DFT results

[r²SCAN] Nb6MnAs2 [P-62m]: net magnetic moment = 0.00 μB/atom
[r²SCAN] rhombohedral Eu2BN2Br [R-3m]: net magnetic moment = 2.33 μB/atom
[r²SCAN] tetragonal Fe2LaP2 [I4/mmm]: net magnetic moment = 0.00 μB/atom
[r2SCAN+U] triclinic Sn2PuNaCl8 [P-1]: net magnetic moment = 0.42 μB/atom
[r2SCAN+rVV10] monoclinic UPb3Tl2S6 [C2/m]: net magnetic moment = 0.00 μB/atom
[r²SCAN] Cs2Co3(N3)8 [P21/c]: net magnetic moment = 0.00 μB/atom
[r²SCAN] cubic InNi6Y12 [Im-3]: net magnetic moment = 0.10 μB/atom
[r²SCAN] monoclinic TcSr2Na3O6 [C2/m]: net magnetic moment = 0.00 μB/atom
[r²SCAN] tetragonal Pt2NiCo [P4/mmm]: net magnetic moment = 0.93 μB/atom
[r²SCAN] trigonal GdEuNaH6 [P3]: net magnetic moment = 1.56 μB/atom
[r²SCAN] Na2Cu3Ge4O12 [P-1]: net magnetic moment = 0.05 μB/atom
[r²SCAN] tetragonal Pt9Mn2As [P4/mmm]: net magnetic moment = 0.85 μB/atom
[r²SCAN] monoclinic Zn4Au3Mn [C2/m]: net magnetic moment = 0.00 μB/atom
[r2SCAN+U] triclinic NpFe2CaO6 [P1]: net magnetic moment = 0.10 μB/atom
[r2SCAN+U] tetragonal ordered Sr1.5Ca0.5MnO4 [P4mm]: net magnetic moment = 0.00 μB/atom
[r²SCAN] tetragonal ordered Hf0.25Zr0.75Fe [P4/mmm]: net magnetic moment = 0.00 μB/atom